harmonic transition-state theory on rev-vdW-DF2 gives the reaction Ru(acac)2(CO)2* → Ru(acac)(CO)2* + acac* on Ru(0001) precovered with 15.7 Zn per nm² (1.59 nm² cell, acac: acetylacetonate) (remark: this method missed its lab check on clean surfaces' barriers; DFT didn't follow the whole path; may be too fast, as any rise to the separated fragments isn't counted) a log10 of the forward rate constant in s⁻¹ (200 °C) of 2.0, a log10 of the forward rate constant in s⁻¹ (300 °C) of 3.9, a log10 of the forward rate constant in s⁻¹ (400 °C) of 5.2 and a log10 of the reaction probability per collision from the gas (300 °C) of -10.8.